DFT results

Formula & Symmetry & Functional & Result \\
\hline
LiPaCl$_{6}$ & No. 12 & r2SCAN+rVV10 & calculated least direct gap with spin-orbit coupling 2.63 eV \\
KPuBr$_{5}$ & No. 15 & r2SCAN+rVV10 & hole mass (along [101]) 3.8 m_e; hole mass (along b) 9.3 m_e; hole mass (at 4° from [10−1]) 46 m_e \\